[r²SCAN] D019 MoCo3 (P6_3/mmc): electronic DOS in a window of about ±0.4 eV centered on the Fermi energy = 0.712 states/eV per atom, near-E_F spin polarization = 1.70 %, largest atomic spin magnetic moment = 0.817 Bohr magnetons
[GGA-PBEsol] La4Pt3Ag (Pmm2), Au substituting for Ag, 1 in 4: electronic DOS in a window of about ±0.4 eV centered on the Fermi energy = 0.773 states/eV per atom